When NiPdSn8 (C222, no. 21) is calculated with DFT (r2SCAN) (remark: doubtful), the density of states N(E) averaged over approximately EF ± 0.2 eV is 0.346 states/eV per atom.

We ran OFR2 on PuSb (P4/mmm, no. 123) and found that its density of states N(E) averaged over approximately EF ± 0.2 eV is 1.823 states/eV per atom, its Fermi-surface average of vF is 1.702 10⁵ m/s, its near-EF spin polarization is 73.04 % and its largest single-site spin moment (m_max) is 5.376 μ_B. In the lab, PuSb (Fm-3m) shows an ordered moment of 0.63 μB (for Pu).

When Nb3W2 (I4/mmm, no. 139) is calculated with LDA (VWN), the density of states N(E) averaged over approximately EF ± 0.2 eV is 0.807 states/eV per atom.

We ran DFT (LDA) on Cr3Fe (Pm-3n, no. 223) (remark: doubtful) and found that its density of states N(E) averaged over approximately EF ± 0.2 eV is 1.591 states/eV per atom, its modulus of rigidity (Hill average) is 136.2 GPa, its VRH Young's modulus is 356.5 GPa, its elastic stiffness c11 is 529.3 GPa, its elastic stiffness c12 is 202.1 GPa and its elastic stiffness c44 is 120.4 GPa.

When AgCu2SbTe4 (I-42m, no. 121) is calculated with MGGAC, the density of states N(E) averaged over approximately EF ± 0.2 eV is 0.065 states/eV per atom.

When Mg3NbAu4 (P4/mmm, no. 123) ((001) in-plane biaxial strain of -1%) is calculated with hybrid DFT (HSE06) (remark: doubtful: the k-mesh, or the interpolation on it, may be too coarse), the density of states N(E) averaged over approximately EF ± 0.2 eV is 0.359 states/eV per atom.

When Fe5Co2Sn (I4/mmm, no. 139) is calculated with DFT-PBEsol, the density of states N(E) averaged over approximately EF ± 0.2 eV is 0.806 states/eV per atom, the near-EF spin polarization is -47.13 %, the modulus of rigidity (Hill average) is 60.90 GPa, the VRH Young's modulus is 164.4 GPa, the elastic stiffness c11 is 266.4 GPa and the elastic stiffness c12 is 106.3 GPa.

When CaLaAlSn (Amm2, no. 38) (lattice fixed to that of CaLaGaSn) is calculated with DFT (LDA), the density of states N(E) averaged over approximately EF ± 0.2 eV is 0.562 states/eV per atom and the Fermi-surface average of vF is 3.085 10⁵ m/s.